Q: What does RPBE on rescaled r2SCAN geometries give for a free-standing 0.46 nm diameter [100] nanowire of scandium trialuminide (space group Pm-3m, cubic) (4-atom Al₃Sc repeat unit) (remark: not checked against measurements)?
A: The energy per atom relative to the bulk crystal at 0 K is 1.474 eV/atom and the excess energy normalized by the nominal surface area at 0 K is 1.56 J/m2.

Task: estimate the r2SCAN on rescaled PBEsol geometries result for a free-standing 0.84 nm diameter [111] nanowire of cobalt aluminide (space group Pm-3m, cubic) (24-atom Al₁₂Co₁₂ repeat unit) (remark: not checked against measurements).
Answer: energy per atom relative to the bulk crystal at 0 K 0.900 eV/atom and excess energy normalized by the nominal surface area at 0 K 2.69 J/m2

Q: What does PBEsol on rescaled r2SCAN geometries give for a free-standing 0.7 nm thick (110) film of niobium (space group Im-3m, cubic) (3-atomic-layer-thick film) (remark: not checked against measurements)?
A: The energy per atom relative to the bulk crystal at 0 K is 0.736 eV/atom and the excess energy normalized by the nominal surface area at 0 K is 2.32 J/m2.

Task: estimate the r2SCAN on rescaled PBEsol geometries result for a free-standing 1.36 nm thick (111) film of platinum (space group Fm-3m, cubic) (6-atomic-layer-thick film) (remark: not checked against measurements).
Answer: energy per atom relative to the bulk crystal at 0 K 0.234 eV/atom and excess energy normalized by the nominal surface area at 0 K 1.67 J/m2